Calculated properties

crystal & symmetry & case & method & remark & calculated energy gap [eV] & measured \\
\hline
RbLi2BiCl6 & No. 148 & - & HSE06 & - & 4.8 & - \\
TiSHBr & No. 160 & on the lattice of TiSHCl & r2SCAN+D3(BJ) & - & 1.2 & - \\
YbCuGe & No. 194 & - & PBEsol+SOC & 4f levels left out & 0.0 & YbCuGe (hexagonal): band gap = 0 eV (a metal, no gap) \\
Al3GaNPAs2 & No. 8 & - & PBEsol0 & - & 1.9 & - \\
ZnAl2SnN4 & Cm & - & DD-r2SCANH & - & 3.2 & - \\
Ca4Mn4P4CN3 & No. 107 & - & r2SCAN & - & 0.0 & - \\
YPdGa & P-62m & - & r2SCAN & - & 0.0 & - \\
MgTaVO6 & Cm & - & AM05 & - & 2.6 & - \\
Ca3Sc2HfO9 & P-3m1 & on the lattice of Ba3Sc2HfO9 & PBEsol & - & 0.0 & - \\
YScIn2N4 & R3m & - & TM & - & 1.1 & - \\
pyrochlore Lu2V2O7 & Fd-3m & at 2 GPa & r2SCAN & - & 0.0 & - \\
HfWN2 & No. 174 & +0.8% biaxial strain in the (10-10) plane & MS1 & - & 0.0 & - \\